Ca2RhTaO6 [P21/c]; r²SCAN; hole mass (at 9° from the normal to the ab plane): 3.6 m_e; hole mass (along b): 4.2 m_e; hole mass (at 9° from a): 4.8 m_e